{"compound": "SrPdAl3", "space_group": "Fmm2", "method": "DFT (r2SCAN)", "lattice parameter a [angstrom]": 6.158, "b-axis length [angstrom]": 6.162, "lattice parameter c [angstrom]": 11.01, "ρ [g/cm³]": 4.370, "mean NN distance [angstrom]": 2.692, "average distance d_avg from Pd to the 5 nearest atoms [angstrom]": 2.544}
{"compound": "Cr4N", "space_group": "Cmmm, orthorhombic", "system": "under an applied pressure of 5 GPa", "method": "DFT (r2SCAN)", "lattice parameter a [angstrom]": 5.495, "b-axis length [angstrom]": 6.804, "lattice parameter c [angstrom]": 2.712, "ρ [g/cm³]": 7.271, "mean NN distance [angstrom]": 1.913, "shortest N–neighbor distance in the first coordination shell [angstrom]": 1.907}
{"compound": "rhombohedral Ca3SiO5", "space_group": "R3m", "system": "+0.5% uniaxial strain along [0001]", "method": "DFT (r2SCAN)", "lattice parameter a [angstrom]": 7.111, "lattice parameter c [angstrom]": 25.27, "ρ [g/cm³]": 3.083, "mean NN distance [angstrom]": 1.953, "shortest Si–neighbor distance in the first coordination shell [angstrom]": 1.621, "longest Si–X distance (X = first-shell neighbor) [angstrom]": 1.659, "observed": "unstrained Ca3SiO5 (hatrurite, R3m): a = 7.15, c = 25.56 Å; unstrained Ca3SiO5 (rhombohedral, R3m): density 3.22 g/cm³"}
{"compound": "MoV4", "space_group": "R-3m, rhombohedral", "system": "under an applied pressure of 12 GPa", "method": "DFT (r2SCAN)", "lattice parameter a [angstrom]": 4.178, "lattice parameter c [angstrom]": 12.89, "ρ [g/cm³]": 7.663, "mean NN distance [angstrom]": 2.540}
{"compound": "InHSe", "space_group": "P-1, triclinic", "method": "r2SCAN+D3(BJ)", "lattice parameter a [angstrom]": 4.025, "b-axis length [angstrom]": 4.025, "lattice parameter c [angstrom]": 10.54, "ρ [g/cm³]": 4.374, "mean NN distance [angstrom]": 2.011}
{"compound": "GaBaPO", "space_group": "P3m1, trigonal", "method": "DFT (r2SCAN)", "lattice parameter a [angstrom]": 4.027, "lattice parameter c [angstrom]": 6.203, "ρ [g/cm³]": 4.841, "mean NN distance [angstrom]": 2.182}
{"compound": "Ir2RuVO8", "space_group": "Immm, orthorhombic", "method": "DFT (r2SCAN)", "lattice parameter a [angstrom]": 6.185, "b-axis length [angstrom]": 6.346, "lattice parameter c [angstrom]": 6.365, "ρ [g/cm³]": 8.834, "mean NN distance [angstrom]": 1.939}
{"compound": "CaClI", "space_group": "C2/m, monoclinic", "system": "under an applied pressure of 1 GPa", "method": "HSE06+D3", "lattice parameter a [angstrom]": 13.77, "b-axis length [angstrom]": 4.297, "lattice parameter c [angstrom]": 7.298, "ρ [g/cm³]": 3.362, "mean NN distance [angstrom]": 2.852, "shortest I–neighbor distance in the first coordination shell [angstrom]": 3.103}
{"compound": "GaHf2C", "space_group": "P63/mmc, hexagonal", "method": "DFT (r2SCAN)", "lattice parameter a [angstrom]": 3.280, "lattice parameter c [angstrom]": 13.91, "ρ [g/cm³]": 11.24, "mean NN distance [angstrom]": 2.432}
{"compound": "AuPdSrSi2", "space_group": "I-4m2, tetragonal", "system": "+1.2% axial strain in the [110] direction", "method": "DFT (r2SCAN)", "lattice parameter a [angstrom]": 4.390, "lattice parameter c [angstrom]": 9.954, "ρ [g/cm³]": 7.742, "mean NN distance [angstrom]": 2.647, "shortest Pd–neighbor distance in the first coordination shell [angstrom]": 2.539, "longest Pd–X distance (X = first-shell neighbor) [angstrom]": 2.539}
{"compound": "ordered SnS1.5Te0.5", "space_group": "P-3m1, trigonal", "system": "ε_biax = -0.5% in the (0001) plane", "method": "r2SCAN+D3(BJ)", "lattice parameter a [angstrom]": 7.500, "lattice parameter c [angstrom]": 6.293, "ρ [g/cm³]": 4.996, "mean NN distance [angstrom]": 2.639, "shortest S–neighbor distance in the first coordination shell [angstrom]": 2.595, "longest S–X distance (X = first-shell neighbor) [angstrom]": 2.596}
{"compound": "ordered CdS0.25Se0.75", "space_group": "Pm, monoclinic", "system": "ε_biax = -1.6% in the (001) plane", "method": "hybrid DFT (HSE06)", "lattice parameter a [angstrom]": 6.898, "b-axis length [angstrom]": 4.232, "lattice parameter c [angstrom]": 7.582, "ρ [g/cm³]": 5.391, "mean NN distance [angstrom]": 2.593, "shortest S–neighbor distance in the first coordination shell [angstrom]": 2.542}
{"compound": "CoZn3N", "space_group": "P4/mmm, tetragonal", "method": "DFT (PBEsol)", "lattice parameter a [angstrom]": 4.134, "lattice parameter c [angstrom]": 3.596, "ρ [g/cm³]": 7.270, "mean NN distance [angstrom]": 2.094, "average distance d_avg from Co to the 2 nearest atoms [angstrom]": 1.798}
{"compound": "ZnO2", "space_group": "Pa-3, cubic", "method": "DFT (r2SCAN)", "lattice parameter a [angstrom]": 4.873, "ρ [g/cm³]": 5.591, "mean NN distance [angstrom]": 1.687, "observed": "a = 4.871 Å (cubic, X-ray diffraction), density 5.6 g/cm³ (cubic, X-ray density, Z = 4)"}
{"compound": "CuAgHgSnSe2Te2", "space_group": "C2", "system": "+0.8% biaxial strain in the (010) plane", "method": "DFT (r2SCAN)", "lattice parameter a [angstrom]": 8.816, "b-axis length [angstrom]": 11.91, "lattice parameter c [angstrom]": 6.241, "ρ [g/cm³]": 6.406, "mean NN distance [angstrom]": 2.556, "shortest Sn–neighbor distance in the first coordination shell [angstrom]": 2.607}
{"compound": "ZnAuHf4N2", "space_group": "P-6m2, hexagonal", "method": "DFT (r2SCAN)", "lattice parameter a [angstrom]": 3.233, "lattice parameter c [angstrom]": 13.87, "ρ [g/cm³]": 13.29, "mean NN distance [angstrom]": 2.407}
{"compound": "AgCu2", "space_group": "Immm", "method": "DFT (PBEsol)", "lattice parameter a [angstrom]": 2.738, "b-axis length [angstrom]": 3.449, "lattice parameter c [angstrom]": 8.371, "ρ [g/cm³]": 9.870, "mean NN distance [angstrom]": 2.559}
{"compound": "Zn2Au2Pd", "space_group": "R-3m, rhombohedral", "method": "DFT (r2SCAN)", "lattice parameter a [angstrom]": 4.309, "lattice parameter c [angstrom]": 14.42, "ρ [g/cm³]": 13.56, "mean NN distance [angstrom]": 2.626, "shortest Au–neighbor distance in the first coordination shell [angstrom]": 2.618, "longest Au–X distance (X = first-shell neighbor) [angstrom]": 3.284}
{"compound": "LuYLi6As4", "space_group": "C2/m, monoclinic", "system": "ε_biax = +3% in the (100) plane", "method": "hybrid DFT (HSE06)", "lattice parameter a [angstrom]": 15.27, "b-axis length [angstrom]": 4.323, "lattice parameter c [angstrom]": 7.486, "ρ [g/cm³]": 4.666, "mean NN distance [angstrom]": 2.663, "shortest As–neighbor distance in the first coordination shell [angstrom]": 2.573}
{"compound": "MoNb4Ta", "space_group": "Cmmm, orthorhombic", "system": "-2% axial strain in the [100] direction", "method": "DFT (r2SCAN)", "lattice parameter a [angstrom]": 3.200, "b-axis length [angstrom]": 14.07, "lattice parameter c [angstrom]": 4.653, "ρ [g/cm³]": 10.28, "mean NN distance [angstrom]": 2.795, "shortest Nb–neighbor distance in the first coordination shell [angstrom]": 2.769}
{"compound": "ordered In0.5Sc0.5BN2", "space_group": "I-42m, tetragonal", "method": "DFT (r2SCAN)", "lattice parameter a [angstrom]": 4.079, "lattice parameter c [angstrom]": 9.345, "ρ [g/cm³]": 5.070, "mean NN distance [angstrom]": 1.770}
{"compound": "CdZn3Hg2S5Se", "space_group": "Cm", "system": "+2.4% biaxial strain in the (001) plane", "method": "hybrid DFT (HSE06)", "lattice parameter a [angstrom]": 18.15, "b-axis length [angstrom]": 4.107, "lattice parameter c [angstrom]": 7.910, "ρ [g/cm³]": 5.499, "mean NN distance [angstrom]": 2.452, "shortest Hg–neighbor distance in the first coordination shell [angstrom]": 2.542}
{"compound": "ordered Cs0.5Rb0.5HS", "space_group": "Pm, monoclinic", "system": "ε_biax = +1.5% in the (100) plane", "method": "hybrid DFT (HSE06)", "lattice parameter a [angstrom]": 4.715, "b-axis length [angstrom]": 5.383, "lattice parameter c [angstrom]": 7.270, "ρ [g/cm³]": 2.607, "mean NN distance [angstrom]": 1.970, "shortest H–neighbor distance in the first coordination shell [angstrom]": 1.343}
{"compound": "LiO2Cl", "space_group": "Cmcm, orthorhombic", "system": "under an applied pressure of 1 GPa", "method": "HSE06+D3", "lattice parameter a [angstrom]": 5.131, "b-axis length [angstrom]": 6.910, "lattice parameter c [angstrom]": 5.985, "ρ [g/cm³]": 2.328, "mean NN distance [angstrom]": 1.653, "shortest O–neighbor distance in the first coordination shell [angstrom]": 1.542}